- gaseous RhMeF, name: fluoro(methyl)rhodium: G0W0@ωB97X-D3(BJ)//ωB97X-D3(BJ) (remark: not checked against measurements) EB of occupied level 13 (numbered from the HOMO, degenerate levels grouped) 14.8 eV, EB of occupied level 14 (numbered from the HOMO, degenerate levels grouped) 14.9 eV, EB of occupied level 15 (numbered from the HOMO, degenerate levels grouped) 22.5 eV, EB of occupied level 16 (numbered from the HOMO, degenerate levels grouped) 33.4 eV
- gaseous Rh(MeCp)(CO)2, name: dicarbonyl(methylcyclopentadienyl)rhodium: G0W0@ωB97X-D3(BJ)//ωB97X-D3(BJ) (remark: not checked against measurements) EB of occupied level 13 (numbered from the HOMO, degenerate levels grouped) 15.7 eV, EB of occupied level 14 (numbered from the HOMO, degenerate levels grouped) 15.9 eV, EB of occupied level 15 (numbered from the HOMO, degenerate levels grouped) 17.1 eV, EB of occupied level 16 (numbered from the HOMO, degenerate levels grouped) 18.0 eV, EB of occupied level 17 (numbered from the HOMO, degenerate levels grouped) 18.4 eV, EB of occupied level 18 (numbered from the HOMO, degenerate levels grouped) 18.5 eV
- gaseous HfF(NMe2)2, name: bis(dimethylamido)fluorohafnium: G0W0@ωB97X-D3(BJ)//ωB97X-D3(BJ) (remark: not checked against measurements) EB of occupied level 13 (numbered from the HOMO, degenerate levels grouped) 15.3 eV, EB of occupied level 14 (numbered from the HOMO, degenerate levels grouped) 15.5 eV, EB of occupied level 15 (numbered from the HOMO, degenerate levels grouped) 15.6 eV, EB of occupied level 16 (numbered from the HOMO, degenerate levels grouped) 16.2 eV, EB of occupied level 17 (numbered from the HOMO, degenerate levels grouped) 20.1 eV, EB of occupied level 18 (numbered from the HOMO, degenerate levels grouped) 23.0 eV
- gaseous Cu(NMe2)2, name: bis(dimethylamido)copper: G0W0@ωB97X-D3(BJ)//ωB97X-D3(BJ) (remark: not checked against measurements) EB of occupied level 13 (numbered from the HOMO, degenerate levels grouped) 12.9 eV, EB of occupied level 14 (numbered from the HOMO, degenerate levels grouped) 12.9 eV, EB of occupied level 15 (numbered from the HOMO, degenerate levels grouped) 13.5 eV, EB of occupied level 16 (numbered from the HOMO, degenerate levels grouped) 14.8 eV, EB of occupied level 17 (numbered from the HOMO, degenerate levels grouped) 14.9 eV, EB of occupied level 18 (numbered from the HOMO, degenerate levels grouped) 15.1 eV
- gaseous MoF3Cl3, name: trichlorotrifluoromolybdenum: G0W0@ωB97X-D3(BJ)//ωB97X-D3(BJ) (remark: not checked against measurements) EB of occupied level 13 (numbered from the HOMO, degenerate levels grouped) 17.6 eV, EB of occupied level 14 (numbered from the HOMO, degenerate levels grouped) 18.6 eV, EB of occupied level 15 (numbered from the HOMO, degenerate levels grouped) 25.6 eV, EB of occupied level 16 (numbered from the HOMO, degenerate levels grouped) 26.0 eV, EB of occupied level 17 (numbered from the HOMO, degenerate levels grouped) 36.4 eV, EB of occupied level 18 (numbered from the HOMO, degenerate levels grouped) 37.2 eV
- gaseous Zn(NCO), name: (isocyanato)zinc: G0W0@ωB97X-D3(BJ)//ωB97X-D3(BJ) (remark: not checked against measurements) EB of occupied level 13 (numbered from the HOMO, degenerate levels grouped) 33.1 eV
- gaseous FeCl(CO)3, name: tricarbonylchloroiron: G0W0@ωB97X-D3(BJ)//ωB97X-D3(BJ) (remark: not checked against measurements; a ground state's spin is unsure) EB of occupied level 13 (numbered from the HOMO, degenerate levels grouped) 11.5 eV, EB of occupied level 14 (numbered from the HOMO, degenerate levels grouped) 15.4 eV, EB of occupied level 15 (numbered from the HOMO, degenerate levels grouped) 15.5 eV, EB of occupied level 16 (numbered from the HOMO, degenerate levels grouped) 16.5 eV, EB of occupied level 17 (numbered from the HOMO, degenerate levels grouped) 17.0 eV, EB of occupied level 18 (numbered from the HOMO, degenerate levels grouped) 17.3 eV
- gaseous Hf(NMe2)(OMe), name: (dimethylamido)(methoxo)hafnium: G0W0@ωB97X-D3(BJ)//ωB97X-D3(BJ) (remark: not checked against measurements) EB of occupied level 13 (numbered from the HOMO, degenerate levels grouped) 22.0 eV, EB of occupied level 14 (numbered from the HOMO, degenerate levels grouped) 23.0 eV, EB of occupied level 15 (numbered from the HOMO, degenerate levels grouped) 27.3 eV, EB of occupied level 16 (numbered from the HOMO, degenerate levels grouped) 30.1 eV
- gaseous Sn(NMe2), name: (dimethylamido)tin: G0W0@ωB97X-D3(BJ)//ωB97X-D3(BJ) (remark: not checked against measurements) EB of occupied level 13 (numbered from the HOMO, degenerate levels grouped) 22.8 eV, EB of occupied level 14 (numbered from the HOMO, degenerate levels grouped) 27.3 eV
- gaseous MoF4Cl, name: chlorotetrafluoromolybdenum: G0W0@ωB97X-D3(BJ)//ωB97X-D3(BJ) (remark: not checked against measurements) EB of occupied level 13 (numbered from the HOMO, degenerate levels grouped) 17.0 eV, EB of occupied level 14 (numbered from the HOMO, degenerate levels grouped) 17.4 eV, EB of occupied level 15 (numbered from the HOMO, degenerate levels grouped) 17.4 eV, EB of occupied level 16 (numbered from the HOMO, degenerate levels grouped) 17.9 eV, EB of occupied level 17 (numbered from the HOMO, degenerate levels grouped) 18.0 eV, EB of occupied level 18 (numbered from the HOMO, degenerate levels grouped) 18.7 eV
- gaseous RhF2(NH2), name: amidodifluororhodium: G0W0@ωB97X-D3(BJ)//ωB97X-D3(BJ) (remark: not checked against measurements; a ground state's spin is unsure) EB of occupied level 13 (numbered from the HOMO, degenerate levels grouped) 14.7 eV, EB of occupied level 14 (numbered from the HOMO, degenerate levels grouped) 15.0 eV, EB of occupied level 15 (numbered from the HOMO, degenerate levels grouped) 15.6 eV, EB of occupied level 16 (numbered from the HOMO, degenerate levels grouped) 16.0 eV, EB of occupied level 17 (numbered from the HOMO, degenerate levels grouped) 16.3 eV, EB of occupied level 18 (numbered from the HOMO, degenerate levels grouped) 18.6 eV
- gaseous MoCl4(NH2), name: amidotetrachloromolybdenum: G0W0@ωB97X-D3(BJ)//ωB97X-D3(BJ) (remark: not checked against measurements) EB of occupied level 13 (numbered from the HOMO, degenerate levels grouped) 13.7 eV, EB of occupied level 14 (numbered from the HOMO, degenerate levels grouped) 14.0 eV, EB of occupied level 15 (numbered from the HOMO, degenerate levels grouped) 14.1 eV, EB of occupied level 16 (numbered from the HOMO, degenerate levels grouped) 14.4 eV, EB of occupied level 17 (numbered from the HOMO, degenerate levels grouped) 15.5 eV, EB of occupied level 18 (numbered from the HOMO, degenerate levels grouped) 18.3 eV